According to DFT-r2SCAN, the (310) surface of Mg2GeO4 (space group Fd-3m) has a surface energy γ of 2.0 J m⁻².
According to DFT-r2SCAN, the (001) surface plane of scheelite-type calcium chromate (without spin polarization) has a surface energy γ of 0.5 J m⁻².
According to DFT-PBEsol, the (001) surface plane of Zr<sub>3</sub>AsTe<sub>3</sub> (space group P2<sub>1</sub>/m, #11) has a surface energy γ of 0.3 J m⁻².
At the DFT-r2SCAN level, the (001) surface plane of Al<sub>12</sub>Li (space group I4/mmm, #139) shows a surface energy γ of 0.8 J m⁻².
At the DFT-PBEsol level, the (20-21) surface of WC-type NbN (space group P-6m2) shows a surface energy γ of 3.0 J m⁻².
At the DFT-r2SCAN level, the (331) surface plane of Heusler Zn<sub>2</sub>AuCu shows a surface energy γ of 1.1 J m⁻².
According to DFT-r2SCAN, the (001) surface of Li3Ce4O4S4 (space group I-42m) has a surface energy γ of 0.8 J m⁻².
At the DFT-r2SCAN level, the (100) surface plane of CoMn<sub>8</sub>Sr<sub>8</sub>Na<sub>7</sub>H<sub>48</sub> (space group P1, #1) shows a surface energy γ of 0.4 J m⁻².
According to DFT-r2SCAN, the (10-17) surface plane of Ti<sub>2</sub>ZnMgO<sub>6</sub> (space group R3, #146) has a surface energy γ of 1.1 J m⁻².
According to r2SCAN+rVV10, the (100) surface plane of o-hafnium oxide (space group Pca2<sub>1</sub>, #29) has a surface energy γ of 2.0 J m⁻².
According to DFT-r2SCAN, the (010) surface of Ag2BeSiS4 (space group Pc) has a surface energy γ of 0.3 J m⁻².
At the DFT-r2SCAN level, the (010) surface of Na2TlGdCl6 (space group P21) shows a surface energy γ of 0.2 J m⁻².
At the DFT (LDA) level, the (010) surface plane of ordered Ga<sub>0.75</sub>Al<sub>0.25</sub>N (space group Pm, #6) shows a surface energy γ of 2.3 J m⁻².
At the DFT-r2SCAN level, the (20-1) surface of Ca3NiSn3 (space group C2/m) (no spin) shows a surface energy γ of 0.5 J m⁻².
According to r2SCAN+rVV10, the (11-20) surface of Pt2In3 (space group P-3m1) has a surface energy γ of 1.2 J m⁻².
According to DFT-r2SCAN, the (012) surface of Cs2AgTaS4 (space group Fddd) has a surface energy γ of 0.2 J m⁻².
According to DFT-r2SCAN, the (11-2) surface of AgMg2InSe4 (space group Cm) has a surface energy γ of 0.5 J m⁻².
According to DFT-r2SCAN, the (112) surface plane of NiVSi (space group Pnma, #62) has a surface energy γ of 2.3 J m⁻².
According to r2SCAN+rVV10, the (311) surface plane of AsTe (space group Fm-3m, #225) has a surface energy γ of 0.5 J m⁻².
According to r2SCAN+rVV10, the (101) surface plane of Bi<sub>3</sub>SrBa (space group Pnna, #52) has a surface energy γ of 0.5 J m⁻².
At the r2SCAN+rVV10 level, the (110) surface plane of WIn<sub>7</sub>Se<sub>20</sub> (space group P1, #1) shows a surface energy γ of 0.2 J m⁻².
According to DFT-r2SCAN, the (013) surface plane of AlGaZnO<sub>4</sub> (space group Imma, #74) (remark: may be polar) has a surface energy γ of 1.7 J m⁻².
According to DFT-r2SCAN, the (012) surface plane of ordered AuIn<sub>0.5</sub>Al<sub>0.5</sub> (space group P2<sub>1</sub>/m, #11) has a surface energy γ of 0.7 J m⁻².
At the DFT-r2SCAN level, the (112) surface plane of In<sub>3</sub>ZnBa (space group I4mm, #107) shows a surface energy γ of 0.6 J m⁻².
According to DFT-r2SCAN, the (120) surface plane of Ir<sub>6</sub>GaY<sub>17</sub>O<sub>36</sub> (space group P1, #1) (remark: may be polar) has a surface energy γ of 1.5 J m⁻².
According to DFT-r2SCAN, the (10-13) surface of HfBeB (space group P63/mmc) has a surface energy γ of 2.9 J m⁻².
At the DFT-r2SCAN level, the (001) surface plane of CrBi<sub>31</sub>O<sub>32</sub>Se<sub>16</sub> (space group Cmm2, #35) shows a surface energy γ of 0.5 J m⁻².
According to r2SCAN+rVV10, the (110) surface of chalcopyrite LiInTe2 (space group I-42d) has a surface energy γ of 0.4 J m⁻².
At the DFT-r2SCAN level, the (0001) surface plane of CoFe<sub>2</sub>Lu (space group R-3m, #166) shows a surface energy γ of 2.0 J m⁻².
According to DFT-r2SCAN, the (100) surface plane of GaCoFe<sub>3</sub> (space group Cm, #8) has a surface energy γ of 1.9 J m⁻².
According to r2SCAN+rVV10, the (103) surface plane of AlHg<sub>2</sub>LiSe<sub>4</sub> (space group I-4, #82) has a surface energy γ of 0.5 J m⁻².
At the DFT-r2SCAN level, the (40-1) surface plane of Lu<sub>16</sub>O<sub>16</sub>TeSe<sub>7</sub> (space group C2/m, #12) shows a surface energy γ of 0.7 J m⁻².